gas-phase ion-pair formation e⁻ + TeCl(SMe) → Te(SMe)⁺ + Cl⁻ + e⁻ / PBE0-D3(BJ)//ωB97X-D3(BJ) (remark: not checked against measurements; a ground state's spin is unsure) / thermochemical threshold at 0 K: 7.25 eV
amorphous indium gallium oxide with an atomic In:Ga ratio of 1:1, O atom (bonded to 2 In and 1 Ga; 3.64 Å from the defect) at an O vacancy holding one H (charge -1; as H on metal; the missing O was bonded to 3 In and 1 Ga; nearest metals Ga at 1.7 Å, In at 1.8 Å, In at 2.5 Å, Ga at 3.6 Å and Ga at 3.7 Å) / HSE06 on r2SCAN geometries (remark: such values missed their lab check; a learned potential made the glass; metals trap two of the electrons, and in HSE06 such forms are almost never as stable as charge +1) / oxygen-17 quadrupolar coupling C_Q: 5.40 MHz
the reaction CH3C(CH2)CH3* → CH3C(CH2)CH2* + H* on Mo(110) / harmonic transition-state theory on r2SCAN+rVV10//rev-vdW-DF2 (remark: the same calculation in rev-vdW-DF2 missed its lab check on barriers) / log10 of the forward rate constant in s⁻¹ at 200 °C: 9.8 / log10 of the forward rate constant in s⁻¹ at 300 °C: 10.3 / log10 of the forward rate constant in s⁻¹ at 400 °C: 10.7 / log10 of the reverse reaction rate per site in s⁻¹ at unit coverages and 300 °C: 0.8 / log10 of the reactive sticking probability at 300 °C: 0.0
reaction Hf(cyclo[CCHCHCHCH])* → Hf* + cyclo[CCHCHCHCH]* on Si-terminated HfSi(210) (axes b < c < a) / r2SCAN+rVV10//rev-vdW-DF2 (remark: this method puts whole depositions too far uphill) / reaction energy with each species adsorbed separately: 1.46 eV
Q³ α-cristobalite SiO2(101) surface (4.9 SiOH nm⁻²), band of the Hf-O stretch of OH bonded to Hf (mixed with the bend of OH bonded to Hf; the 2nd highest in wavenumber of 3 such; one mode per cell) at the reacting site before the step Hf-O-H* + HfCl4 → Hf-O-HfCl3* + HCl (earlier: HfCl4 binds at O-H and loses Cl as HCl, then H2O replaces the grafted group's Cl with OH, releasing HCl (three times)), 1.6 nm² cell / rev-vdW-DF2 (remark: not checked against measurements; less sure, as it couples to atoms that were held) / IR intensity per cell with the field normal to the surface: 1.0 km/mol
β-silicon nitride, C_i center, charge 0, spin 1, about Cs symmetry, nucleus: Si with 4 N at 1.73 to 1.74 Å, 5.25 Å from the atom with the most spin / PBEsol on HSE06 geometries / site spin magnetisation (Voronoi-cell integration): 0.003 electrons
electron-impact ion-pair formation from gas-phase W(NH2)3 yielding W(NH2)2⁺ and NH2⁻ / PBE0-D3(BJ)//ωB97X-D3(BJ) (remark: not checked against measurements) / thermochemical threshold at 0 K: 10.02 eV
monoclinic IGZO (InGaZnO4) (space group #10), O_i center, Ga and Zn ordered in rows, charge +1, spin 1/2, about Cs symmetry, nucleus: In with 6 O at 2.14 to 2.26 Å, 5.71 Å from the atom with the most spin, mean of 2 alike / HSE (remark: the state is in doubt; the isotropic part lacks core polarization) / isotropic hyperfine coupling constant a_iso for ¹¹⁵In: -8.36 MHz / axial component of the ¹¹⁵In hyperfine tensor, (A∥ − a_iso)/2: 0.52 MHz